First-principles data

## amorphous InGaZnO4, Zn atom (neighbours O at 1.90, 1.96 and 2.10 Å; H at 1.72 Å; nearest metal Zn at 2.94 Å; 1.72 Å from the defect) at an O vacancy holding one H (charge -1; as H on metal; the missing O was bonded to 3 In and 1 Zn; nearest metals In at 2.1 Å, Zn at 2.3 Å, In at 2.5 Å, In at 2.8 Å and Ga at 3.0 Å)
r2SCAN results
remark: not checked against measurements; a learned potential made the glass; it may ionize in a larger cell; metals trap two of the electrons, and in HSE06 such forms are almost never as stable as charge +1; includes a lasting rearrangement of the glass; without the cell's charged background, about 0.2 eV higher per unit of positive charge; with the core hole its sign may differ
initial-state chemical shift of the Zn 1s binding energy from its mean in the defect-free film: 0.67 eV
Zn 1s BE shift (initial state only, same atom, defective minus pristine): 0.69 eV

## amorphous In-Zn oxide (In:Zn = 1:3), Zn atom (bonded to 3 O; 3.03 Å from the defect) at interstitial H (charge +1; as a hydroxyl; nearest metals Zn at 2.3 Å, In at 2.5 Å, Zn at 2.7 Å, Zn at 2.7 Å and Zn at 2.8 Å)
r2SCAN results
remark: not checked against measurements; a learned potential made the glass; includes a lasting rearrangement of the glass; without the cell's charged background, about 0.2 eV higher per unit of positive charge; with the core hole its sign may differ
initial-state chemical shift of the Zn 1s binding energy from its mean in the defect-free film: 0.57 eV
Zn 1s BE shift (initial state only, same atom, defective minus pristine): 0.01 eV